Computed values

With RPBE + dilute-defect thermodynamics, we obtain for cubic CoSi2 (cobalt disilicide) (space group #225) (0.2 at% Co above stoichiometry) (remark: the same calculation in r2SCAN missed its lab check on diffusion in compounds) an effective activation energy at 300 °C of diffusion by the Co vacancy, formation plus migration of 3.68 eV, an effective activation energy at 300 °C of diffusion by the Si vacancy, formation plus migration of 3.38 eV, an effective activation energy at 300 °C of diffusion by the Si antisite-vacancy pair, formation plus migration of 4.74 eV, an effective activation energy at 300 °C of diffusion by the divacancy, formation plus migration of 3.92 eV, an effective activation energy at 300 °C of diffusion by the Co interstitial, formation plus migration of 2.29 eV and an effective activation energy at 300 °C of diffusion by the Si interstitial, formation plus migration of 4.16 eV.